First-principles data

r²SCAN+rVV10 gives a ferroelectric Pca2_1 HfO2(001) film sandwiched between Zr-terminated ZrN(111) electrodes under short-circuit conditions (t = 8 cation layers, B1 ZrN strain-matched to the film, abrupt monodomain model, P = 0 for cubic fluorite, P pointing from the first layer to the last) (remark: not checked against measurements; the electrode is strained by up to 6.9%) a density of states at the Fermi level in cation plane 1 of 0.27 per eV per cation, a density of states at the Fermi level in cation plane 2 of 0.021 per eV per cation, a density of states at the Fermi level in cation plane 3 of 0.0012 per eV per cation, a density of states at the Fermi level in cation plane 4 of 0.00021 per eV per cation, a density of states at the Fermi level in cation plane 5 of 0.00070 per eV per cation and a density of states at the Fermi level in cation plane 6 of 0.0080 per eV per cation. r²SCAN+rVV10 predicts that a tetragonal PbTiO3(001) thin film (space group P4mm) with platinum (001) top and bottom electrodes shorted together (17 cation planes thick, ending in TiO2, fcc Pt strained to fit the film, abrupt single-domain model, with Nb in place of all the outermost cations at its top interface, polarized toward the top interface, planes counted from the interface that the polarization points away from) (remark: not checked against measurements) has a density of states at the Fermi level in cation plane 1 of 0.041 per eV per cation, a density of states at the Fermi level in cation plane 2 of 0.0033 per eV per cation, a density of states at the Fermi level in cation plane 3 of 0.00089 per eV per cation, a density of states at the Fermi level in cation plane 4 of 0.00011 per eV per cation, a density of states at the Fermi level in cation plane 5 of 2.3e-05 per eV per cation and a density of states at the Fermi level in cation plane 6 of 1e-05 per eV per cation.